First-principles data

- Si(100) 2×1 with both atoms of every dimer bearing one F, etch step (*Si)SiF3 + HF(g) → *SiH + SiF4(g) (HF breaking the last Si-Si back bond; once the site has reacted with 2 F2), 1.18 nm² cell: transition-state theory on ωB97M-V//r2SCAN+rVV10 (remark: r2SCAN+rVV10 missed its lab check on barriers) base-10 logarithm of the forward rate per unoccupied site in s⁻¹, from the gas at 1 Torr, 25 °C -20.6, base-10 logarithm of the forward rate per unoccupied site in s⁻¹, from the gas at 1 Torr, 250 °C -10.7, base-10 logarithm of the forward rate per unoccupied site in s⁻¹, from the gas at 1 Torr, 600 °C -5.4, log10 of the first-order rate constant in s⁻¹ for reaction of the adsorbed reactant at 25 °C -14.6, log10 of the first-order rate constant in s⁻¹ for reaction of the adsorbed reactant at 250 °C -3.2
- brookite TiO₂: rev-vdW-DF2 (remark: on a k-mesh that can miss the band edges) calculated VBM–CBM gap 2.33 eV; vs expt.: band gap = 3.0 eV (brookite)
- (2×2)-O/Ru(0001) (0.25 ML, hcp hollow), C atom (bonded to 3 H and Al; one of 2 alike) of intact adsorbed AlHMe2, coverage 0.99 per nm²: RPBE ΔSCF on r2SCAN+rVV10 geometries (remark: not checked against measurements; partly dissociated, with a bond stretched by over 18%; at best metastable, as a reacted form is lower) core-level C 1s binding-energy shift (relative to C bonded to 3 H and Al in gaseous AlHMe2, after adding the adsorbate-free surface's work function) -1.90 eV
- a Ga dangling bond (backed by three N) near the interface of SiO2 on the polar faces of GaN, 0.7 Å into the GaN from interface 1, the Ga face, (0001), of GaN against SiO2, total charge 0, reaction: Ga• + H2 → Ga-H + H: r2SCAN+rVV10 (remark: one path at one site in one model; the released atom ends up bonded, not free; not checked against measurements) ΔE_TS vs. DB⁰ + H₂(g) 1.06 eV, energy change from the isolated neutral dangling bond and gaseous H₂ to the final state 0.44 eV, reaction energy for infinitely separated reactants and products 1.25 eV
- D022-Ga₃Ti (I4/mmm, No. 139), (100) top surface, current along [010], single crystal with fully diffuse surfaces: r2SCAN + a Boltzmann size-effect model (remark: not checked against measurements; its bulk resistivity comes from a calculation that missed its lab check) 295 K resistivity of a 5 nm-thick film 31.0 μΩ·cm, 295 K resistivity of a 10 nm-thick film 21.6 μΩ·cm, 295 K resistivity of a 20 nm-thick film 16.4 μΩ·cm
- pseudomorphic Fe film on Os(0001), 3 monolayers: r2SCAN+rVV10 work function Φ 4.46 eV, shortest interfacial bond length to substrate Os 2.61 Å, Bader charge per atom in the first layer 0.23 e, unsigned Hirshfeld spin moment per atom in the outermost layer 3.06 μB, d-band center (ε_d) of the topmost layer relative to E_F -1.27 eV
- (0001) face of AlN with three quarters of its outermost aluminum atoms bound to NH₂ and the remainder to NH₃, C atom (in CHF2; bonded to H and 2 F, and to N of the surface) of reacted CF2 (turned into CHF2 (with H from the slab, on N)), coverage 1.00 per nm²: r2SCAN+rVV10 (remark: the slab has an unscreened polarization field; other products may be lower) internuclear distance of the carbon-hydrogen bond 1.08 Å, smallest bond length d(C–F) 1.41 Å, longest C–F bond length 1.43 Å, C(adsorbate)-N(surface) bond distance 1.36 Å, z coordinate relative to the highest non-hydrogen atom of the slab without adsorbate 1.3 Å
- aqueous cleavage of the Sb-O bond of Sb(OH)2-OSb(OH)2 (a cluster model of the native oxide of a III-V compound of Sb) by HCl, 3 further explicit waters, etchant at 1 mol/L, its parts already together, associative path: ωB97M-V/C-PCM//B3LYP-D4 (remark: this method missed its lab check) Gibbs free energy barrier at 25 °C (largest rise from the reactants or any preceding minimum, including off-path minima) 23.5 kJ/mol, base-10 logarithm of the per-bond Eyring rate in s⁻¹ at 25 °C and a pre-associated etchant concentration of 1 mol L⁻¹ 8.7